Simulation summary

[r2SCAN+rVV10] MnAs2S4 (space group C2/m): mean on site force constant (Mn) = 83 N/m, mean on site force constant (As) = 132 N/m, mean on site force constant (S) = 106 N/m
[r2SCAN meta-GGA] TeO₃ (space group #62): vibrational free energy (50 K) = 77 meV/atom, vibrational free energy (100 K) = 76 meV/atom, vibrational free energy (200 K) = 70 meV/atom, vibrational free energy (298 K) = 57 meV/atom, vibrational free energy (600 K) = -17 meV/atom, vibrational free energy (1000 K) = -170 meV/atom